Simulation summary

HSE06 on r2SCAN geometries run on a-InGaZnO4 (low density, 5.24 g/cc), O atom (bonded to 1 In, 1 Ga and 2 Zn; to 2 In and 2 Zn without the defect; 2.39 Å from the defect) at an O vacancy (charge 0; the missing O was bonded to 2 Ga and 1 Zn; nearest metals Zn at 1.5 Å, Ga at 1.5 Å, Ga at 2.6 Å, In at 3.3 Å and In at 3.8 Å) (remark: such values missed their lab check; a learned potential made the glass; includes a lasting rearrangement of the glass; the sign means little, as η is near 1) finished: quadrupole coupling C_Q of ¹⁷O = 2.29 MHz